First-principles data

DFT-PBEsol gives the band of the Si-O stretch of OH bonded to Si (mixed with the motion of the slab's own bonds; bend of OH bonded to Si; the higher in wavenumber of 2 such; 4 modes per cell) at the reacting site after the step O-H* + MoCl5 → O-MoCl4* + HCl on alpha-cristobalite SiO₂ (101) surface carrying 4.9 × 10¹⁴ single silanols/cm² (cell area 1.6 nm²) (remark: the product may have lower forms) an average length of the bonds undergoing the stretching vibration of 1.628 angstrom.